Computed values

the gas-phase dissociative ionization e⁻ + TiF4(py) → TiF3(py) + F⁺ + 2 e⁻ (py: pyridine) was studied in B2GP-PLYP-D3(BJ)//ωB97X-D3(BJ) (remark: not checked against measurements), where its thermochemical reaction threshold ΔE(0 K) equals 22.72 eV.

Within PBE0-D3(BJ)//ωB97X-D3(BJ), the gas-phase dissociative ionization e⁻ + MoCp(OH) → Mo(OH) + Cp⁺ + 2 e⁻ (remark: not checked against measurements) is found to have a thermochemical reaction threshold ΔE(0 K) of 12.20 eV.

the gas-phase dissociative electron attachment e⁻ + MoO(NMe2)2 → Mo(NMe2)2⁻ + O was studied in r2SCAN-D4//ωB97X-D3(BJ) (remark: not checked against measurements), where its thermochemical reaction threshold ΔE(0 K) equals 6.53 eV.

Within B2GP-PLYP-D3(BJ)//ωB97X-D3(BJ), the gas-phase dissociative ionization e⁻ + PCl2(SMe) → PCl(SMe)⁺ + Cl + 2 e⁻ (remark: not checked against measurements) is found to have a thermochemical reaction threshold ΔE(0 K) of 10.70 eV.

Within B2GP-PLYP-D3(BJ)//ωB97X-D3(BJ), the appearance of F⁺ from gaseous WF5(NH2) under electron impact (co-products: WF4(NH2) + 2 e⁻) (remark: not checked against measurements) is found to have a thermochemical reaction threshold ΔE(0 K) of 21.79 eV.

the reaction TeHF(g) + e⁻ → TeH⁻(g) + F(g) was studied in B2GP-PLYP-D3(BJ)//ωB97X-D3(BJ) (remark: not checked against measurements), where its thermochemical reaction threshold ΔE(0 K) equals 1.38 eV.

Within r2SCAN-D4//ωB97X-D3(BJ), dissociative electron ionisation of an isolated SO2 molecule into SO⁺, atomic oxygen and 2 outgoing electrons (remark: not checked against measurements) is found to have a thermochemical reaction threshold ΔE(0 K) of 15.99 eV.

Within ωB97M-V//ωB97X-D3(BJ), the gas-phase dissociative electron attachment e⁻ + Rh(acac)(chd) → Rh(acac)⁻ + chd (acac: acetylacetonato, chd: 1,3-cyclohexadiene) (remark: not checked against measurements; a ground state's spin is unsure; spin-contaminated) is found to have a thermochemical reaction threshold ΔE(0 K) of 2.41 eV.

the gas-phase dissociative electron attachment e⁻ + Ru(allyl)Cl(CO)3 → Ru(allyl)(CO)3⁻ + Cl was studied in PBE0-D3(BJ)//ωB97X-D3(BJ) (remark: not checked against measurements), where its thermochemical reaction threshold ΔE(0 K) equals 1.39 eV.

the gas-phase dissociative electron attachment e⁻ + Mo(NtBu)Me2 → MoMe2 + NtBu⁻ was studied in PBE0-D3(BJ)//ωB97X-D3(BJ) (remark: not checked against measurements), where its thermochemical reaction threshold ΔE(0 K) equals 4.12 eV.

the gas-phase ion-pair formation e⁻ + SnH2(PMe3) → SnH2⁻ + PMe3⁺ + e⁻ was studied in PBE0-D3(BJ)//ωB97X-D3(BJ) (remark: not checked against measurements), where its thermochemical reaction threshold ΔE(0 K) equals 7.65 eV.

Within r2SCAN-D4//ωB97X-D3(BJ), the gas-phase dissociative electron attachment e⁻ + InH2(OiPr) → InH(OiPr)⁻ + H (remark: not checked against measurements) is found to have a thermochemical reaction threshold ΔE(0 K) of 1.01 eV.

the gas-phase dissociative electron attachment e⁻ + SiMe2(nPr) → SiMe(nPr) + CH3⁻ was studied in r2SCAN-D4//ωB97X-D3(BJ) (remark: not checked against measurements), where its thermochemical reaction threshold ΔE(0 K) equals 2.91 eV.

the appearance of Cl⁺ from gaseous MoCl3(NH2) under electron impact (co-products: MoCl2(NH2) + 2 e⁻) was studied in CCSD(T)//ωB97X-D3(BJ) (remark: not checked against measurements), where its thermochemical reaction threshold ΔE(0 K) equals 16.21 eV.

the gas-phase dissociative electron attachment e⁻ + SbH2Me → SbH2 + CH3⁻ was studied in ωB97M-V//ωB97X-D3(BJ) (remark: not checked against measurements), where its thermochemical reaction threshold ΔE(0 K) equals 2.33 eV.

the gas-phase dissociative electron attachment e⁻ + BCl(NMe2) → BCl + NMe2⁻ was studied in r2SCAN-D4//ωB97X-D3(BJ) (remark: not checked against measurements), where its thermochemical reaction threshold ΔE(0 K) equals 3.46 eV.

Within B2GP-PLYP-D3(BJ)//ωB97X-D3(BJ), the appearance of O⁺ from gaseous IrO(OH) under electron impact (co-products: Ir(OH) + 2 e⁻) (remark: not checked against measurements; includes a large, rough spin-orbit shift) is found to have a thermochemical reaction threshold ΔE(0 K) of 19.80 eV.

the gas-phase dissociative ionization e⁻ + GaMe2(CH2tBu) → GaMe2⁺ + CH2tBu + 2 e⁻ was studied in B2GP-PLYP-D3(BJ)//ωB97X-D3(BJ) (remark: not checked against measurements), where its thermochemical reaction threshold ΔE(0 K) equals 8.98 eV.

Within PBE0-D3(BJ)//ωB97X-D3(BJ), the gas-phase dissociative ionization e⁻ + MoMe(CO)3 → Mo(CO)3 + CH3⁺ + 2 e⁻ (remark: not checked against measurements) is found to have a thermochemical reaction threshold ΔE(0 K) of 11.66 eV.

Within PBE0-D3(BJ)//ωB97X-D3(BJ), O⁻ formation from gaseous ReO3H by electron-induced ion-pair dissociation, leaving ReO2H⁺ (remark: not checked against measurements) is found to have a thermochemical reaction threshold ΔE(0 K) of 14.60 eV.

Within ωB97M-V//ωB97X-D3(BJ), the gas-phase dissociative ionization e⁻ + WF6(NMe3) → WF6⁺ + NMe3 + 2 e⁻ (remark: not checked against measurements) is found to have a thermochemical reaction threshold ΔE(0 K) of 14.28 eV.

Within ωB97M-V//ωB97X-D3(BJ), the gas-phase dissociative ionization e⁻ + InMeI2 → InI2⁺ + CH3 + 2 e⁻ (remark: not checked against measurements) is found to have a thermochemical reaction threshold ΔE(0 K) of 9.94 eV.

dissociative ionization of gaseous MoBr2(CO)3 to MoBr2(CO)2⁺ + CO + 2e⁻ by electron impact was studied in ωB97M-V//ωB97X-D3(BJ) (remark: not checked against measurements; far from the other functionals; a ground state's spin is unsure), where its thermochemical reaction threshold ΔE(0 K) equals 9.08 eV.

Within r2SCAN-D4//ωB97X-D3(BJ), the gas-phase dissociative ionization e⁻ + dmbd → CH3C(CH2)C(CH)CH3⁺ (rearranged) + H + 2 e⁻ (parent molecule: 2,3-dimethyl-1,3-butadiene) is found to have a thermochemical reaction threshold ΔE(0 K) of 10.75 eV.